HSE gives the (100) surface of HfPd$_{2}$Si$_{2}$ (space group #139) (3.9 Å slab) a work function of 4.49 eV.
GGA-PBEsol gives Ru incorporated on the Ir sublattice (Ru$_{Ir}$) (next to 3 Al and 6 Th) in ThIrAl (space group #157) (substituted fraction x = 1/9) a density of states within about 0.4 eV of the Fermi level of 0.637 states/eV per atom.
GGA-PBEsol gives Cs2ThH2S4 (space group P-1) a lowest optical phonon at the zone centre (negative if imaginary) of 35.28 cm⁻¹.
r²SCAN predicts that As incorporated on the Se sublattice (As$_{Se}$) in RbNa$_{2}$TaSe$_{4}$ (space group #121) (substituted fraction x = 1/16) has a net spin moment of the cell of 0.999 μB and a largest spin moment on one atom of 0.311 μB.
GGA-PBEsol predicts that Ga4BAs4Sb (space group R3m) has an energy of formation of -0.05 eV per atom.
r²SCAN gives MgIrZn (space group #107) a volume of 14.8 Å³ per atom.
HSE predicts that Zn incorporated on the Ga sublattice (Zn$_{Ga}$) (site 4 of 7) in ordered Ga$_{0.875}$Al$_{0.125}$P$_{0.25}$As$_{0.75}$ (space group #160) (substituted fraction x = 1/21) has a calculated widest gap near the Fermi level of 1.679 eV and a calculated gap between filled and empty levels of 0.000 eV.
HSE predicts that La$_{2}$Sc$_{2}$BiSb (space group #107) has a density of states within about 0.4 eV of the Fermi level of 0.954 states/eV per atom.
r²SCAN gives La6PtZn5 (space group Cmmm) an energy of formation of -0.47 eV per atom.
GGA-PBEsol gives the neutral La vacancy (V$_{La}$) in La$_{2}$PtAu$_{3}$Al$_{4}$ (space group #115) (30-atom cell, chemical potentials of the pure elements) a defect formation energy of 4.08 eV.
HSE predicts that the (111) surface of A15 chromium metal (5.5 Å slab) has a density of states within about 0.2 eV of the Fermi level of 0.519 states/eV per atom.
GGA-PBEsol gives Cd incorporated on the In sublattice (Cd$_{In}$) (next to 4 In and 2 Se) in diindium selenide (space group #12) (substituted fraction x = 1/16) a lattice constant a of 12.05 Å, a lattice constant b of 4.221 Å, a lattice constant c of 7.931 Å, a mean distance from the doped site to its 6 nearest neighbours of 2.976 Å and a change in volume per atom of -0.178 %.
LDA predicts that Sn incorporated on the Ta sublattice (Sn$_{Ta}$) in monoclinic lanthanum orthotantalate (space group #14) (25% Sn substitution) has a net spin moment of the cell of 0.984 μB and a largest spin moment on one atom of 0.137 μB.
r²SCAN+SOC gives the (001) surface of moly disilicide (space group #62) (12.5 Å slab) a density of states within about 0.2 eV of the Fermi level of 0.184 states/eV per atom.
PET-OMAD-S (machine-learned potential) gives Sc4RuCu2Ga (space group R-3m) (remark: without LO-TO splitting) a top optical phonon of 251 cm⁻¹.
r²SCAN predicts that a freestanding sheet of SnPt$_{2}$Se$_{6}$ has a lattice constant a of 6.478 Å and a height between the outermost atoms of 2.807 Å.
HSE03 predicts that the (0001) surface of hexagonal HoH$_{3}$O$_{3}$ (3.5 Å slab) has a net moment of 0.57 μB per atom.
HSE gives the (110) surface of Ge$_{4}$C (space group #12) (7.2 Å slab) (remark: doubtful: it includes the strain energy of another functional's geometry) a surface energy of 1.03 J/m².
r²SCAN+D3(BJ)-ATM gives the neutral N vacancy (V$_{N}$) (site 4 of 8) in ordered Sc$_{0.25}$In$_{0.125}$Al$_{0.625}$N (space group #6) (32-atom cell, chemical potentials of the pure elements) (remark: doubtful: it includes the strain energy of another functional's geometry) a defect formation energy of 5.25 eV.
LDA predicts that a neutral interstitial B atom (B$_{i}$) in Ti$_{5}$Nb$_{3}$C$_{4}$ (space group #8) (24-atom cell, chemical potentials of the pure elements) (remark: doubtful: it includes the strain energy of another functional's geometry) has a defect formation energy of -1.44 eV.
PET-OMat-S (machine-learned potential) gives the neutral Te vacancy (V$_{Te}$) in a sheet of InSiTe$_{3}$ (30-atom cell, chemical potentials of the pure elements) a defect formation energy of 1.33 eV.
r²SCAN gives ordered HfCuGe$_{0.5}$Si$_{0.5}$Sb (space group #115) a density of states within about 0.4 eV of the Fermi level of 0.223 states/eV per atom.
r²SCAN gives a (111) film of Cs2ThI6 (about 14 Å thick (on the ordered crystal's own axes), with Cl for the outermost I) an ionization potential of 5.82 eV.
r²SCAN+rVV10 gives the (010) surface of Cr2B (space group Fddd) (3.6 Å film) a density of states within about 0.2 eV of the Fermi level of 0.870 states/eV per atom.